Calculated properties

bare Ru(0001), reaction Hf(OtBu)4 → Hf(OtBu)3* + OtBu* (Hf(OtBu)4 = tetrakis(tert-butoxo)hafnium) at a full inhibitor layer of trimethoxy(propyl)silane (bound by Si(nPr)(OMe)3 → SiC6H15O3* + ½ H2; 1.9 per nm²), 1.57 nm² cell, gas at 10 Pa by transition-state theory on r2SCAN+rVV10 (remark: not checked against measurements; from a constrained structure, not a true saddle; the final products' energy is unknown; the inhibitors move aside, over an unknown barrier; with estimated vibrations) => log10 of net reaction events per site per second at 150 °C, disregarding competing reactions -35.5, log10 of net reaction events per site per second at 250 °C, disregarding competing reactions -29.7, log10 of net reaction events per site per second at 350 °C, disregarding competing reactions -25.8
trisilicon tetranitride (Si3N4) [P6_3/m], structure type: β-Si3N4, uniaxial loading ⊥ (11-20), zero lateral strain by RPBE => true tensile stress at 18% strain 49.6 GPa, true tensile stress at 19.3% strain 49.9 GPa, true tensile stress at 21% strain 49.2 GPa, true tensile stress at 24% strain 36.9 GPa
gas-phase dissociative ionization e⁻ + GeMe2(vinyl) → GeMe(vinyl) + CH3⁺ + 2 e⁻ by PBE0-D3(BJ)//ωB97X-D3(BJ) (remark: not checked against measurements) => E_th (thermochemical, 0 K) 12.06 eV
freestanding (100)-oriented antipolar Pbca Hf0.5Zr0.5O2 thin film with a thickness of 4 cation layers, indices defined for lattice constants 10.0, 5.2, 5.1 Å, hafnium and zirconium occupying alternate planes, nothing adsorbed by PBEsol on r2SCAN+rVV10 geometries (remark: not checked against measurements) => surface energy (mean of both faces) 1.8 J m-2, energy with respect to the bulk monoclinic (P21/c) phase 795.4 meV per cation, ΔE_bulk of the parent phase relative to the m-phase (P21/c) 40.9 meV per cation, absolute vacuum-level difference between the two surfaces 0.00 eV
alpha-quartz silicon dioxide, defect pair of an O self-interstitial and an O self-interstitial, charge -1, spin 1/2, about C1 symmetry, nucleus: Si with 5 O at 1.63 to 1.97 Å, 2.72 Å from the atom with the most spin by DFT-HSE06 (remark: the isotropic part lacks core polarization) => isotropic hyperfine constant a(²⁹Si) 6.27 MHz, anisotropic part b of the silicon-29 hyperfine interaction (where A∥ = a + 2b) -0.87 MHz
amorphous InGaZnO4 of low density (5.24 g/cm³), O atom (bonded to 2 In and 1 Zn; 3.17 Å from the defect) at interstitial H (charge -1; as H on metal; nearest metals Ga at 1.6 Å, Zn at 2.4 Å, Zn at 2.4 Å, Zn at 2.8 Å and In at 3.0 Å) by DFT-r2SCAN (remark: such values missed their lab check; a learned potential made the glass; usually not the lowest form at this charge) => nuclear quadrupole coupling constant C_Q of ¹⁷O 4.39 MHz, EFG asymmetry parameter η 0.62
the gas-phase reaction P(NEt2)3 → P(NEt2)2 + NEt2 by ωB97M(2)//PBE0-D3(BJ) (remark: not checked against measurements) => bond dissociation enthalpy at 298 K 284.6 kJ mol⁻¹
two-atom system of uncharged Y and Te in free space, lowest electronic state found, unrestricted calculation by scalar-relativistic PBE0 (remark: unlike r2SCAN's) => net number of unpaired spins at a separation of 1.6 Å 1
[CrO2F3(OH)]²⁻(aq), S = 0 state in a distorted octahedral environment by B3LYP-D4/C-PCM with no outer waters => shortest chromium–fluorine bond length 1.888 angstrom, longest bonded Cr–F distance 2.058 angstrom, shortest bond length from Cr to oxo 1.582 Å, longest bond length from Cr to oxo 1.590 Å, d(Cr–OH) 1.861 angstrom
gaseous TiCl4(OH2), name: aquatetrachlorotitanium by ωB97X-D3(BJ) => ∠(Cl–Ti–O)_max 175 °
wurtzite ZnO [P63mc], Cr on Zn's site, charge +2, spin 1, about C3v symmetry, nucleus: O with 4 Zn at 1.94 to 1.99 Å, 3.79 Å from the atom with the most spin, mean of 6 alike by DD-PBE0 on HSE06 geometries => ¹⁷O Fermi contact term -0.51 MHz, ¹⁷O anisotropic HFCC A_aniso (A∥ = A_iso + 2A_aniso) -0.21 MHz, ¹⁷O quadrupolar coupling constant C_Q 0.32 MHz, Voronoi spin population of the atom 0.001 electrons
interstitial H in a non-crystalline In-Ga-Zn mixed oxide (In:Ga:Zn = 2:2:1 by moles of metal), site average by HISS + transition-state theory with r2SCAN prefactors (remark: a learned potential made the glass; not checked against measurements; in r2SCAN it would probably ionise first at some sites) => common logarithm of the jump frequency in s⁻¹ for the lowest-barrier H migration step among metal cations, charge state -1, at 100 °C 3.4, common logarithm of the jump frequency in s⁻¹ for the lowest-barrier H migration step among metal cations, charge state -1, at 250 °C 6.1, common logarithm of the jump frequency in s⁻¹ for the lowest-barrier H migration step among metal cations, charge state -1, at 400 °C 7.7
loss of one H atom from adsorbed CH2CHCHC to the Co/Si-terminated CoSi(100) surface, leaving CHCHCHC* and H* by harmonic transition-state theory on optB88-vdW//rev-vdW-DF2 (remark: the same calculation in rev-vdW-DF2 missed its lab check on barriers) => log10 k_fwd (s⁻¹) at 200 °C 9.8, log10 k_fwd (s⁻¹) at 300 °C 10.4, log10 k_fwd (s⁻¹) at 400 °C 10.7, common logarithm of the rate constant of the back reaction in s⁻¹ per site, at 300 °C and unit coverages 9.4
gold (Au) [Fm-3m], freestanding [111]-oriented nanowire, 0.77 nm in diameter,, 19-atom repeat unit, axial transport at 300 K by PBEsol + non-self-consistent spin-orbit coupling on rescaled r2SCAN geometries (remark: not checked against measurements; partly reconstructed from the ideal cut) => conductance in the ballistic limit 3.85 G₀, Sharvin conductance per unit area 0.653 ×10¹⁵ S/m², ballistic conductance per area normalized to the bulk value 0.764, conductivity relative to bulk at the same constant relaxation time 0.485
zinc-blende InP [F-43m], Ge on In's site, charge +1, no free-carrier scattering, 1e20 defects/cm³ by HSE06 (partly with r2SCAN force constants) + T-matrix and Boltzmann transport (remark: the same calculation in r2SCAN missed its lab check on dopants that give free carriers) => mode-averaged phonon scattering rate at 0.5 THz due solely to defect-induced mass disorder 0.0061 ns⁻¹, mode-averaged phonon scattering rate at 1 THz due solely to defect-induced mass disorder 0.12 ns⁻¹, mode-averaged phonon scattering rate at 1.5 THz due solely to defect-induced mass disorder 0.97 ns⁻¹, mode-averaged phonon scattering rate at 2 THz due solely to defect-induced mass disorder 6.6 ns⁻¹, mode-averaged phonon scattering rate at 3 THz due solely to defect-induced mass disorder 38 ns⁻¹
SiHF2* → SiHF* + F* on Mo(111) by harmonic transition-state theory on rev-vdW-DF2 (remark: this method missed its lab check on barriers) => log10 k_fwd (s⁻¹) at 200 °C 9.1, log10 k_fwd (s⁻¹) at 300 °C 9.8, log10 k_fwd (s⁻¹) at 400 °C 10.4, common logarithm of the rate constant of the back reaction in s⁻¹ per site, at 300 °C and unit coverages 8.1
V_O–2H complex near the interface of a-HfO2 on a-InGaZn4O7, distance from interface 1 into the amorphous HfO2: 0.2 Å by DFT-HSE06 (remark: one site in one model; not checked against measurements) => E_b relative to 2 free H atoms (positive if bound), at fixed charge q = 0 5.51 eV
In-Ga-Zn oxide (amorphous, 4:1:1 metal atomic ratio), In atom (neighbours O at 2.08, 2.11, 2.17, 2.21 and 2.25 Å; nearest metal Zn at 3.15 Å; 2.44 Å from the defect) at an O vacancy (charge +2; the missing O was bonded to 3 In and 1 Zn; nearest metals Zn at 2.1 Å, In at 2.4 Å, In at 2.7 Å, In at 2.8 Å and Ga at 3.2 Å) by DFT-r2SCAN (remark: such values missed their lab check, which had only other elements; a learned potential made the glass; includes a lasting rearrangement of the glass) => ¹¹⁵In quadrupole coupling C_Q (eQV_zz/h) 309 MHz, EFG asymmetry parameter η 0.34
CHCHCHCCHC* → CCHCHCCHC* + H* on Rh(111) by optB88-vdW//rev-vdW-DF2 (remark: the same calculation in rev-vdW-DF2 missed its lab check) => forward activation barrier from the adsorbed reactant 0.39 eV
aqueous equilibrium [SbCl(OH)2] + Cl⁻ + H⁺ ⇌ [SbCl2(OH)(H2O)] by ωB97M-V/SMD//B3LYP-D4 with 12 explicit outer waters plus a DLPNO-CCSD(T) correction found without them (remark: not checked against measurements, and ωB97M-V/SMD's mean absolute error on binding constants is 1.8 log units) => log_10 K (25 °C) 1.8
first transition state in the aqueous cleavage of the Hf-O bond of Hf(OH)3-OZr(OH)3 (a cluster model of doped or mixed HfO2) by HF, 3 further explicit waters, etchant at 1 mol/L, a path on which the metal first binds the new group; at this point: Hf-F forms by B3LYP-D4/C-PCM => Hf–O_LG distance (LG: leaving group) 2.119 angstrom, magnitude of the imaginary vibrational frequency 98 1/cm, interatomic distance r(Hf-F) for the developing bond 2.996 angstrom, angle of the bond being formed to the leaving-group bond 77 °
a free-standing (101) film of 8 cation layers cut from monoclinic (P21/c) HfO2, bare by one-shot HSE06 on r2SCAN+rVV10 orbitals and geometries (remark: not checked against measurements; the k-mesh can miss a band edge) => E_vac − E_CBM(bulk) averaged over both faces 1.29 eV
gas-phase ligand-exchange reaction WCl6 + SiH(CH3)3 → WHCl5 + SiCl(CH3)3 by PW6B95-D3(BJ)//ωB97X-D3(BJ) (remark: not checked against measurements) => enthalpy change from reactants to products at 298 K -26.4 kJ mol⁻¹
reaction Hf(N(CH3)2)4(NH)* → Hf(N(CH3)2)4* + NH* on Hf/N-terminated HfN(100) by harmonic transition-state theory on optB88-vdW//rev-vdW-DF2 (remark: the same calculation in rev-vdW-DF2 missed its lab check on barriers; the program warned about an electronic state) => log10 k_fwd (s⁻¹) at 200 °C -7.5, log10 k_fwd (s⁻¹) at 300 °C -3.8, log10 k_fwd (s⁻¹) at 400 °C -1.3, common logarithm of the rate constant of the back reaction in s⁻¹ per site, at 300 °C and unit coverages 10.8
amorphous Ta2O5 with 4.7 OH/nm², reaction O-H* + HfCp2Me2 → O-Hf(C5H5)Me2* + CpH (HfCp2Me2 = bis(cyclopentadienyl)dimethylhafnium), 1.27 nm² of surface per supercell by optB88-vdW//r2SCAN+rVV10 (remark: not checked against measurements; one patch of a glass that a learned potential made; the slab has a lower form) => reaction energy with the products still adsorbed, referenced to the separated reactants -1.55 eV, reaction energy from the separated reactants to the separated products -0.67 eV, reaction energy from the separated reactants to the separated products, with the surface annealed -0.87 eV, reaction energy for desorption of the gaseous product 0.87 eV
In3AlAs4 [P-43m], Si on In's site, an ordered alloy by DFT-HSE06 (remark: this method missed its lab check) => maximum stable charge state, q_max 1 e, lowest charge state that is stable 0.00 e
the gas-phase dissociation Mg(OMe)⁺ → Mg⁺ + OCH3 by ωB97M-V//ωB97X-D3(BJ) (remark: not checked against measurements) => energy of dissociation at 0 K 2.64 eV
diamond cubic elemental silicon [Fd-3m], defect pair of the H interstitial and substitutional Pt, N↑ − N↓ equivalent to 1 μB at q = 0 and 0 μB at q = -1 by DFT-r2SCAN (remark: the spin is unsure; such values missed their lab check) => luminescence band width at 0 K for capture of a hole by the defect with charge -1 0.09 eV
4H-carborundum [P6_3mc], defect pair of the H interstitial and a P substitutional on C, most favourable atomic arrangement for each defect charge by DFT-HSE06 (remark: not checked against measurements) => formation energy relative to the unstrained crystal at -1.5% hydrostatic volume strain, defect charge 0 312 meV, formation energy relative to the unstrained crystal at +1.5% hydrostatic volume strain, defect charge 0 -303 meV, change in defect formation energy at -2% biaxial strain in the (001) plane for charge state 0 713 meV, change in defect formation energy at +2% biaxial strain in the (001) plane for charge state 0 -689 meV, change in defect formation energy at -1% strain under uniaxial stress along [100] for charge state 0, most favorable orientation 136 meV, change in defect formation energy at +1% strain under uniaxial stress along [100] for charge state 0, most favorable orientation -142 meV
ionizing collision of an electron with a free SbOBr3 molecule producing SbBr3 + O⁺ + 2e by ωB97M-V//ωB97X-D3(BJ) (remark: not checked against measurements) => E_th (thermochemical, 0 K) 16.06 eV
anion-doped polar o-Hf0.5Zr0.5O2 with 9.38% of the anion sites occupied by N and 4.69% of the O sites vacant as charge compensation, zero stress, one Hf16Zr16O55N6 special quasirandom structure (SQS) by r2SCAN+rVV10 (remark: a more distorted form of the stress-free polar phase is lower) => average AIM (Bader) charge of Hf 2.70 e, average AIM (Bader) charge of Zr 2.63 e, average AIM (Bader) charge of O -1.36 e, average AIM (Bader) charge of N -1.74 e
In-Ga-Zn oxide (amorphous, 1:1:4 metal atomic ratio), O atom (bonded to 1 Ga and 3 Zn; 2.87 Å from the defect) at an O vacancy holding one H (charge -1; as H on metal; the missing O was bonded to 1 In and 3 Zn; nearest metals Zn at 1.6 Å, Zn at 1.8 Å, In at 2.0 Å, Zn at 2.1 Å and Zn at 3.5 Å) by DFT-r2SCAN (remark: not checked against measurements; a learned potential made the glass; it may ionize in a larger cell; metals trap two of the electrons, and in HSE06 such forms are almost never as stable as charge +1; without the cell's charged background, about 0.2 eV higher per unit of positive charge; with the core hole its sign may differ) => ΔE_B(O 1s, initial state) with respect to the pristine-film O average 0.25 eV, ΔE_B(O 1s, initial state) with respect to the same site in the defect-free cell 0.15 eV